{"compound": "IrGe", "space_group": "Pnma", "method": "r2SCAN meta-GGA", "theoretical density [g/cc]": 14.05, "decomposition energy ΔEd (compound minus competing phases) [meV atom⁻¹]": -17, "cohesive energy Ec [eV per atom]": 5.82, "DOS(EF) [per eV per atom]": 0.52}
{"compound": "Ca2Mn3O8 (3 1 -1) surface", "space_group": "C2/m, no. 12", "method": "PET-MAD, on structures that it relaxed and DFT didn't", "remark": "on (31−1), C next to Mn, H to Mn and O", "Ea(CH4(g) dissociative adsorption, MLIP//MLIP) [eV]": 1.25, "CH4 dissociation barrier from the adsorbed state, with energies and relaxed structures from a machine-learned interatomic potential [eV]": 1.55, "MLIP transition-state energy for CH4 dissociation on MLIP-relaxed structures [eV]": 1.25}
{"compound": "BaYAgSe3", "space_group": "Cmcm", "method": "a search for surface states (r2SCAN+rVV10)", "remark": "may differ on a face or cut of like energy", "computed extension of empty surface states into the gap from the conduction band edge [eV]": 0.00, "computed extent of occupied surface states into the band gap [eV]": 0.00, "computed energy range of the band gap covered by surface states [eV]": 0.00}
{"compound": "GeMoO2", "space_group": "Cmce, no. 64", "method": "HSE06 hybrid DFT", "computed Eg [eV]": 0.00}
{"compound": "Pd20Te7", "space_group": "R-3", "method": "RPBE", "energy of hydrogen adsorption with the revised Perdew–Burke–Ernzerhof (RPBE) functional [eV]": -0.41, "ΔE_H* − ΔE_S* (RPBE) [eV]": 0.67}
{"compound": "SiO2", "space_group": "Cm, no. 8", "system": "Si-site B (B_Si)", "method": "the study of a defect (r2SCAN, against HSE06's band edges, with one trapped carrier's self-interaction removed)", "defect formation energy for a midgap Fermi level, minimized over the allowed atomic chemical potentials [eV]": 1.14}
{"compound": "Cd2Ge2AsP3", "space_group": "C2", "method": "r2SCAN+rVV10", "theoretical density [g/cc]": 4.89, "decomposition energy ΔEd (compound minus competing phases) [meV atom⁻¹]": 3, "cohesive energy Ec [eV per atom]": 3.21}
{"compound": "Cu3VTe2Se2", "space_group": "Cmm2, no. 35", "method": "HSE06 hybrid DFT", "computed lowest direct bandgap [eV]": 1.54}